{"formula": "Li7CuCl8", "sg": "Fm-3m", "xc": "derived from HSE06, and from the study of self-trapping (r2SCAN, with the carrier's self-interaction removed)", "calculated bandgap minus the depth of the self-trapped hole (STH) level [eV]": 2.91}
{"formula": "monoclinic K1.5Na0.5SeO4", "xc": "derived from HSE06, and from the study of self-trapping (r2SCAN, with the carrier's self-interaction removed)", "calculated bandgap minus the depth of the self-trapped hole (STH) level [eV]": 3.53}
{"formula": "Sr2GaS3", "sg": "C2/m", "xc": "derived from HSE06, and from the study of self-trapping (r2SCAN+rVV10, with the carrier's self-interaction removed)", "calculated bandgap minus the depth of the self-trapped hole (STH) level [eV]": 1.45}
{"formula": "Cl2F4Rb2Te", "sg": "P-1", "xc": "derived from HSE06, and from the study of self-trapping (r2SCAN, with the carrier's self-interaction removed)", "calculated bandgap minus the depth of the self-trapped hole (STH) level [eV]": 2.30}